{"compound": "elementary step *SiHF → *SiF + *H on the Ni/Si-terminated (010) facet of NiSi in the cell setting with b < a < c", "method": "harmonic transition-state theory on rev-vdW-DF2", "remark": "this method missed its lab check on barriers", "log10 of the forward rate constant in s⁻¹ (200 °C)": 10.3, "log10 of the forward rate constant in s⁻¹ (300 °C)": 10.9, "log10 of the forward rate constant in s⁻¹ (400 °C)": 11.3, "log10 of the backward rate constant in s⁻¹ (300 °C, per site at unit coverages)": 7.9}
{"compound": "In-Ga-Zn oxide (amorphous, 1:3:6 metal atomic ratio)", "system": "O atom (bonded to 2 In and 2 Zn; 3.97 Å from the defect) at an O vacancy holding one H (charge -1; as H on metal; the missing O was bonded to 2 Ga and 2 Zn; nearest metals Zn at 1.8 Å, Zn at 2.2 Å, Ga at 2.7 Å, Ga at 3.1 Å and Ga at 3.4 Å)", "method": "LAK on r2SCAN geometries", "remark": "such values missed their lab check; a learned potential made the glass; it may ionize in a larger cell; metals trap two of the electrons, and in HSE06 such forms are almost never as stable as charge +1", "quadrupole coupling C_Q of ¹⁷O [MHz]": 2.26}
{"compound": "pristine Cu2O(111)", "system": "O atom (bonded to C, and to 2 Cu of the surface) of intact adsorbed Mo(CO)6, adsorption density 0.81 nm⁻²", "method": "HSE06 ΔSCF on r2SCAN+rVV10 geometries", "remark": "not checked against measurements; another termination may be more stable; the surface is metastable, as it has a lower form; partly dissociated, with a bond stretched by over 18%; includes a rearrangement of the slab; a bond of the surface opens; less sure, as electrons probably drifted into a level that the hole pulls down", "core-level O 1s binding-energy shift (relative to O bonded to C in gaseous hexacarbonylmolybdenum) [eV]": -3.23}
{"compound": "AlCo", "space_group": "Pm-3m", "system": "sheared along [001] on the (110) plane with hydrostatic pressure held at 8 GPa, remaining stresses relaxed, stress and strain referenced to the hydrostatically compressed crystal", "method": "r2SCAN meta-GGA", "remark": "run without spin, though a magnetic state lies lower at the highest stress", "strain normal to the plane (at 21% shear strain) [%]": 4.7, "strain normal to the plane (at 24.5% shear strain) [%]": 6.1, "strain normal to the plane (at 28% shear strain) [%]": 7.4, "strain normal to the plane (at 31.5% shear strain) [%]": 8.8, "strain normal to the plane (at 35% shear strain) [%]": 10.1}
{"compound": "rhombohedral BaO3Ti", "system": "Co(Ba) defect, chemical potentials referenced to the elemental phases", "method": "HSE06 hybrid DFT", "remark": "a hybrid suits this metal reservoir poorly; not checked against measurements", "formation energy with Fermi level in mid gap [eV]": 4.74, "most stable charge with Fermi level in mid gap [e]": 0.00, "formation energy with Fermi level at valence band top (charge +3) [eV]": 1.33, "formation energy with Fermi level at valence band top (charge 0) [eV]": 4.74, "formation energy with Fermi level at valence band top (charge -1) [eV]": 8.60}
{"compound": "In-Ga-Zn oxide (amorphous, 5:1:6 metal atomic ratio)", "system": "O atom (bonded to 1 In, 1 Ga and 1 Zn; 3.77 Å from the defect) at an O vacancy holding one H (charge -1; as H on metal; the missing O was bonded to 2 In and 2 Zn; nearest metals Zn at 2.0 Å, In at 2.0 Å, Zn at 2.2 Å, In at 2.4 Å and Zn at 3.1 Å)", "method": "LAK on r2SCAN geometries", "remark": "such values missed their lab check; a learned potential made the glass; it may ionize in a larger cell; metals trap two of the electrons, and in HSE06 such forms are almost never as stable as charge +1", "quadrupole coupling C_Q of ¹⁷O [MHz]": 4.59}
{"compound": "Al:Hf0.5Zr0.5O2 in the antipolar Pbca phase, 12.5 cation% Al, with compensating V_O on 3.12% of O sites", "system": "epitaxially strained to the (111) plane of the polar phase at 0% biaxial strain, in its own lowest-energy orientation, single Hf14Zr14Al4O62 SQS", "method": "r2SCAN+rVV10", "effective coordination number of Al": 5.3, "mean bond length of Al [Å]": 1.943, "effective coordination number of Hf": 6.5, "mean bond length of Hf [Å]": 2.118, "effective coordination number of Zr": 6.7, "mean bond length of Zr [Å]": 2.145}
{"compound": "N_3≡Mg configuration, Mg substituting for the dangling-bond Ga, near the interface of Si3N4 on the polar GaN faces", "system": "Si3N4/GaN interface 1, gallium-polar (0001) orientation of the GaN, 0.6 Å into the GaN", "method": "HISS", "remark": "one site in one model; a metastable level in HSE06; the same calculation in HSE06 missed its lab check", "transition level above valence band of GaN (0/-1) [eV]": 4.02}
{"compound": "polar Pca2₁ ZrO2 containing In on 6.25% of cation sites together with compensating O-site vacancies on 1.56% of O sites", "system": "epitaxially strained to the (111) plane of the polar phase at -2% biaxial strain, in its own lowest-energy orientation, single Zr30In2O63 SQS", "method": "DFT-LDA", "remark": "not checked against measurements", "shortest edge of the pseudocubic cell [Å]": 4.998, "middle edge of the pseudocubic cell [Å]": 5.013, "longest edge of the pseudocubic cell [Å]": 5.175}
{"compound": "CaF2", "space_group": "Fm-3m", "system": "nearest-neighbor Y(Ca)–F(i) pair, defect charge of 0", "method": "r2SCAN meta-GGA", "remark": "such values missed their lab check, which had only other elements", "initial-state F 1s binding-energy shift from the perfect crystal (one atom 1.2 Å from the defect's centre) [eV]": -1.18, "initial-state F 1s binding-energy shift from the perfect crystal (mean over 4 atoms 2.0 Å from the defect's centre) [eV]": 0.41, "initial-state Ca 2p binding-energy shift from the perfect crystal (mean over 2 atoms 3.0 Å from the defect's centre) [eV]": 0.19, "initial-state F 1s binding-energy shift from the perfect crystal (mean over 3 atoms 3.2 Å from the defect's centre) [eV]": 0.27, "initial-state F 1s binding-energy shift from the perfect crystal (one atom 3.3 Å from the defect's centre) [eV]": 0.27, "initial-state F 1s binding-energy shift from the perfect crystal (mean over 4 atoms 3.4 Å from the defect's centre) [eV]": -0.07}
{"compound": "gas-phase abstraction Rh(EtCp)(chd) + CH3 → Rh(cyclo[CH2CHCHCHCHCH])(EtCp) + CH4", "system": "chd: 1,3-cyclohexadiene", "method": "transition-state theory with Eckart tunneling on ωB97M-V//ωB97X-D3(BJ)", "remark": "not checked against measurements", "log10 of the reaction probability per collision (100 °C, high-pressure limit)": -8.1, "log10 of the reaction probability per collision (200 °C, high-pressure limit)": -7.4, "log10 of the reaction probability per collision (300 °C, high-pressure limit)": -6.9, "log10 of the reaction probability per collision (400 °C, high-pressure limit)": -6.5}
{"compound": "wurtzite GaN", "space_group": "P63mc", "system": "Ca on Ga's site next to Mn on Ga's site, charge -1, spin 2, about Cs symmetry, nucleus: Ga with 4 N at 1.94 to 1.95 Å, 3.14 Å from the atom with the most spin, mean of 2 alike", "method": "r2SCAN on HSE06 geometries", "quadrupole coupling eQVzz/h of ⁶⁹Ga [MHz]": -4.07, "net spin on the atom (in its Voronoi cell) [electrons]": 0.010}
{"compound": "bare Cu(111)", "system": "C atom (in CO; bonded to O, and to 3 Cu of the surface) of reacted Fe(CO)5 (split into C4FeO4 (on Cu) and CO (on Cu)), coverage 1.14 per nm²", "method": "RPBE ΔSCF on r2SCAN+rVV10 geometries", "remark": "not checked against measurements; other products may be lower", "core-level C 1s binding-energy shift (relative to C bonded to O and Fe in gaseous Fe(CO)5, a mean over 5 such atoms, after adding the adsorbate-free surface's work function) [eV]": -3.45}
{"compound": "clean InAs(111)B-2×2", "system": "reaction SiH4(g) → SiH3* + H* (dissociative adsorption) at two atoms of one trimer (bare As and bare As), 1.92 nm² cell", "method": "r2SCAN+rVV10", "remark": "this method missed its lab check on barriers; other bonds change too", "reverse barrier [eV]": 0.63}
{"compound": "the reactant complex of the gas-phase protolysis W(NH2)Cl5 + NH3 → W(NH2)2Cl4 + HCl", "system": "singlet", "method": "ωB97M-V//ωB97X-D3(BJ)", "remark": "not checked against measurements", "enthalpy at 298 K relative to the separated reactants [kJ/mol]": -63.1}
{"compound": "Si", "system": "Nb(Si) defect, relaxed off-site Nb configuration, +1 charge state", "method": "r2SCAN + T-matrix", "remark": "not checked against measurements", "lowest resonant phonon-scattering frequency (sharp or broad, from the scattering phase shifts) [THz]": 3.1}
{"compound": "N diffusion along the coincidence interface of Ir(111) with Ta-terminated WC-type TaN(0001)", "system": "matched at 16:13 surface cells, rotated by 13.9°, TaN strained by 2.7% and 2.7%", "method": "r2SCAN meta-GGA", "remark": "this method missed its lab check; an idealized interface", "energy of the substitutional N above the most stable state of N there [eV]": 0.99, "energy of the interstitial N above the most stable state of N there [eV]": 0.00}
{"compound": "bare NiAl(110)", "system": "N atom (bonded to 2 C and Hf; one of 2 alike) of intact adsorbed HfCp(NMe2)3, coverage 1.08 per nm²", "method": "PBEsol ΔSCF on r2SCAN+rVV10 geometries", "remark": "not checked against measurements; the hole is probably overscreened in this small cell; a charge-transfer final state, so the main line may lie higher", "core-level N 1s binding-energy shift (relative to N bonded to 2 C and Hf in gaseous HfCp(NMe2)3, a mean over 3 such atoms, after adding the adsorbate-free surface's work function) [eV]": 0.91}
{"compound": "m-HfO2", "system": "nearest-neighbor N(O)–Ti(Hf) pair, charge 0, spin 1/2, on the O site with 3 Hf at a mean 2.08 Å, about C1 symmetry, nucleus: O with 3 Hf at 2.02 to 2.16 Å, 2.81 Å from the atom with the most spin", "method": "r2SCAN on HSE06 geometries", "remark": "this charge is never the stable one", "quadrupole coupling eQVzz/h of ¹⁷O [MHz]": 0.79, "net spin on the atom (in its Voronoi cell) [electrons]": 0.031}
{"compound": "reaction Zn(C2H5)2* → Zn(C2H5)* + C2H5* on Ru(0001) precovered with 3.1 Me-amd per nm²", "system": "1.59 nm² cell, Me-amd: N,N'-dimethylacetamidinate", "method": "harmonic transition-state theory on r2SCAN+rVV10//rev-vdW-DF2", "remark": "the same calculation in rev-vdW-DF2 missed its lab check on clean surfaces' barriers; may be too fast, as any rise to the separated fragments isn't counted", "log10 of the forward rate constant in s⁻¹ (200 °C)": 11.6, "log10 of the forward rate constant in s⁻¹ (300 °C)": 11.6, "log10 of the forward rate constant in s⁻¹ (400 °C)": 11.6}
{"compound": "gas-phase ion-pair formation e⁻ + SnH3(hmds) → SnH3⁻ + hmds⁺ (rearranged) + e⁻", "system": "hmds: bis(trimethylsilyl)amido", "method": "ωB97M-V//ωB97X-D3(BJ)", "remark": "not checked against measurements", "thermochemical threshold energy at 0 K [eV]": 7.12}
{"compound": "elementary step Mo(C6H6)2* → Mo(C6H6)* + C6H6* on Mo(110) at an O precoverage of 11.4 nm⁻²", "system": "slab cell with a surface area of 1.75 nm²", "method": "RPBE//rev-vdW-DF2", "remark": "includes a transfer of charge that depends on the cell, and is probably overstated; the layer has a lower arrangement that the search missed; the path may rise further; only an estimate, as no saddle converged; the top lies below the separated reactants or products", "activation barrier from the adsorbed reactant [eV]": 0.83}
{"compound": "pristine TiN(100)", "system": "C atom (in C4H12NSi; bonded to 3 H and C; one of 2 alike) of the adsorbed product of the step SiH2(NEt2)2 → SiH2(NEt2)* + NEt2*, adsorption density 0.86 nm⁻²", "method": "RPBE ΔSCF on r2SCAN+rVV10 geometries", "remark": "not checked against measurements; the program warned about the relaxation's electronic state; the product may have lower forms; the hole is probably overscreened in this small cell", "core-level C 1s binding-energy shift (relative to C bonded to 3 H and C in gaseous SiH2(NEt2)2, after adding the adsorbate-free surface's work function) [eV]": -1.39}
{"compound": "CoCl2(10-14) surface with one added formula unit of CoCl2", "system": "reaction Co(NH3)* + NH3(g) → Co(NH3)2* at the added Co atom (originally bonded to 4 Cl), 1.49 nm² slab cell", "method": "HSE06-D3(BJ)//r2SCAN+rVV10", "remark": "not checked against measurements", "reaction energy of the ligand's uptake [eV]": -0.96}